Computed values

formula & symmetry & method & volume [Å³ per atom] \\
\hline
CsSbTe & P21/m & DFT (PBEsol) & 43.2 \\
Li$_3$Cd & Pm$\bar{3}$m & DFT (r2SCAN) & 18.5 \\
LiTi$_4$N$_4$ & I4/mmm & DFT (PBEsol) & 10.0 \\
PdPt$_2$Al$_6$ & P$\bar{3}$m1 & DFT (r2SCAN) & 17.1 \\
NaTl2BiF6 & C2/c & DFT (r2SCAN) & 17.7 \\
Pa$_4$TiMo & P6/mmm & DFT (PBEsol) & 20.2 \\
Ac$_4$SbS$_3$ & C2/m & DFT (r2SCAN) & 31.0 \\
Os$_2$O$_3$Br$_4$ & Pmmm & vdW-DF-cx & 20.6 \\